Simulation summary

Q: What does DFT (r2SCAN) give for Ru at the Σ7 (111) twist grain boundary in fcc Cu (one solute atom per 1.16 nm²) (remark: not checked against measurements)?
A: The surface binding energy of the solute relative to a substitutional site in bulk Cu, negative for binding, at the most stable site on either fracture surface is 0.11 eV.

Q: What does DFT (r2SCAN) give for Sb impurity at the coincidence interface of (111)-oriented Cu and (0001)-oriented Ru (0.72 nm² of interface per solute atom, supercell with 13:12 surface cells, rotation angle 16.1°, in-plane strains in Ru of -2.7% and -2.7%) (remark: not checked against measurements; an idealized interface, with no sites tried inside the Ru; the conductor would break within itself first)?
A: The free-surface segregation energy of a solute from a substitutional site in bulk Cu to the Cu fracture surface (negative if bound) is -1.94 eV.